Q: What does r2SCAN+rVV10 give for CuPd(110) deposited on LaGaO₃(010)?
A: The spacing is 1.62 Å.

Q: What does HSE06 + spin-orbit coupling give for the GaAs₀.₀₆₂₅P₀.₉₃₇₅/Al₀.₄₃₇₅Ga₀.₅₆₂₅P heterojunction grown on GaP(001)?
A: The electron barrier from the first layer into the second is -0.250 eV, the hole barrier from the first layer into the second is 0.312 eV, the calculated first layer's gap is 2.154 eV and the calculated second layer's gap is 2.216 eV.

Q: What does r2SCAN+rVV10 give for the orthorhombic Cr₃C₂(100)/hexagonal MoSe₂(0001) interface?
A: The shortest distance across is 2.31 Å and the interface dipole is -0.13 eV.

Q: What does a dielectric-dependent hybrid + spin-orbit coupling give for the AgTaO₃/YScO₃ heterojunction grown on La₀.₅Bi₀.₅ScO₃(001) (remark: this method failed a lab check: barrier for electrons)?
A: The electron barrier from the first layer into the second is 2.538 eV.

Q: What does r2SCAN+rVV10 with HSE06 band edges give for hexagonal LaGa₂(101̄1) on orthorhombic ScAlN₂(110) [wurtzite (10-10)] (remark: this method failed a lab check: a barrier's change between two metals on one substrate)?
A: The electron barrier is 1.70 eV and the hole barrier is 2.51 eV.

Task: estimate the r2SCAN+rVV10 result for F-43m GaAs(100) on P42/mnm MgF2(100).
Answer: work of separation 0.21 J/m², shortest distance across 2.29 Å and interface dipole 0.05 eV

Task: estimate the r2SCAN+rVV10 result for Sn(100) deposited on Ca-ended CaSnO₃(010) (remark: this method failed a lab check: a work of adhesion's change between two substrates).
Answer: work of separation 0.62 J/m², work of adhesion (at most twice the metal's surface energy) 0.62 J/m² and contact angle 87 degrees

Task: estimate the r2SCAN with hybrid band edges result for the 4H-SiC–a-B₂O₃ interface (remark: a learned potential made the glass; this method failed a lab check: barrier for electrons).
Answer: electron barrier 3.638 eV